Calculated properties

When NbV2C2 in R-3m is calculated with SG4, the density of states N(E) averaged over approximately E_F ± 0.2 eV is 0.523 states/eV per atom.
We ran PET-MAD-S 1.6 (machine-learned potential) on Pb3SiGe4 in Amm2, no. 38 (remark: metallic, and in good metals electrons carry most of the heat; the lattice part leaves out scattering by electrons, so may be too high) and found that its lowest zone-centre optic mode frequency (negative when imaginary) is 28.73 cm^-1, its mean phonon thermal conductivity κ_ph at a temperature of 300 K is 6.814 W/mK and its directionally averaged lattice thermal conductivity at 300 K without isotope scattering is 6.977 W/mK.